First-principles data

With DFT-r2SCAN, we obtain for RuO2 (P42/mnm) (rutile-type structure, in tension along [100], other stresses relaxed) (remark: not checked against measurements; run without spin, though a magnetic state lies lower at the highest stress; approximate; only a few wavevectors were tested) a critical true stress σ_c (phonon instability occurs first) of 27.8 GPa and a relative elongation ΔL/L_0 at the first loss of stability of 15.4 %. Calculations on PtAl2 (Fm-3m) (fluorite-type structure, under a constant hydrostatic tension of 2 GPa, in tension along [100], other stresses relaxed, stress and strain counted from the hydrostatic state) with DFT-r2SCAN (remark: not checked against measurements; approximate; only a few wavevectors were tested) yield a true stress at the onset of the first instability (elastic) of 7.66 GPa and a relative elongation ΔL/L_0 at the first loss of stability of 9.4 %. Calculations on tetragonal TiAl (#123) (L1_0 structure under a constant hydrostatic tension of 2 GPa, uniaxial tension along [001] with the other stresses relaxed, stress and strain measured from the hydrostatic state) with DFT-r2SCAN (remark: not checked against measurements; approximate; only a few wavevectors were tested) yield a critical true stress σ_c (phonon instability occurs first) of 5.08 GPa and a relative elongation ΔL/L_0 at the first loss of stability of 4.0 %.